First-principles data

At the r2SCAN level, a (111)-oriented slab of Ag (thickness ≈ 10 Å, Au substituted for the outermost Ag) shows a computed band gap of 0.00 eV.